Computed values

- Ca6Te2Se3 (C2/m): MS0 formation energy -1.76 eV per atom
- CrGa2 (P6/mmm): DFT-HSE06 formation energy 0.02 eV per atom
- MgCd5HfO8 (Immm): r²SCAN+D3(BJ) (remark: doubtful: it includes the strain energy of another functional's geometry) formation energy -1.92 eV per atom
- Ba2N2F (C2/c): r²SCAN+SOC (remark: doubtful: it includes the strain energy of another functional's geometry) formation energy -1.71 eV per atom
- Al6As5N (P31m): AM05 (remark: doubtful: it includes the strain energy of another functional's geometry) formation energy -0.49 eV per atom
- YTiSe (P4/nmm): DFT-r2SCAN formation energy -1.21 eV per atom
- cupric oxide (CuO) (P42/mmc): RPA@r²SCAN (remark: doubtful: it includes the strain energy of another functional's geometry) formation energy -0.67 eV per atom [expt.: CuO (C2/c): formation enthalpy = -155.85 kJ/mol (298 K)]
- Zn2SnPbSb4 (I-4): DFT-PBEsol formation energy 0.04 eV per atom
- Cu2CrO2 (P-3m1): r²SCAN+rVV10 (remark: not the ground state) formation energy -1.31 eV per atom
- BaTiMnSb2O (Pmmm): BEEF-vdW (remark: doubtful: it includes the strain energy of another functional's geometry) formation energy -1.11 eV per atom
- ordered SnS1.5Se0.5 (P-3m1): r²SCAN+D3(BJ) formation energy -0.56 eV per atom
- Hf2TiCN2 (I4/mmm): PET-OMat-S (machine-learned potential) formation energy -1.55 eV per atom
- ordered Rb0.2K0.8F (C2/m): DFT-PBEsol formation energy -2.70 eV per atom
- Ti2TaB6 (P6/mmm): RPA@r²SCAN formation energy -0.96 eV per atom
- Pb3ZrTi2O9 (P4mm): mBEEF formation energy -2.57 eV per atom
- NaYSeTe (R3m): MS2 formation energy -1.62 eV per atom